Calculated properties

| crystal | space group | case | theory | remark | density of states within about 0.2 eV of the Fermi level [states/eV per atom] |
|---|---|---|---|---|---|
| hexagonal tantalum niobium nitride (Ta2NbN3) | #174 | +2% biaxial strain in the (10-10) plane, other dimensions held | LDA | doubtful: the average over energy may be far from the value at the Fermi level itself, and can even change the other way | 0.118 |